Simulation summary

Calculations on a gold–chromium defect pair (Au_Si–Crᵢ) in diamond cubic Si (charge 0, spin 3/2, about C3v symmetry, nucleus: Si with 4 Si at 2.32 to 2.36 Å, 6.0 Å from the atom with the most spin, mean of 3 alike) with HSE06 (remark: may be spin-contaminated; sensitive to the k-mesh; the isotropic part lacks core polarization) yield a ²⁹Si HFC A_xx (principal value of smallest magnitude) of 2.89 MHz, a median-magnitude eigenvalue of A(²⁹Si) of 3.15 MHz and a ²⁹Si A-tensor eigenvalue of greatest magnitude of 5.22 MHz.
With HSE06, we obtain for a scandium-for-silicon substitution in 3C-SiC (3C polytype, charge 0, spin 1/2, about C3v symmetry, nucleus: Si with 4 C at 1.88 Å, 4.53 Å from the atom with the most spin, mean of 3 alike) (remark: the isotropic part lacks core polarization) a ²⁹Si HFC A_xx (principal value of smallest magnitude) of -1.77 MHz, a median-magnitude eigenvalue of A(²⁹Si) of -2.11 MHz and a ²⁹Si A-tensor eigenvalue of greatest magnitude of -7.32 MHz.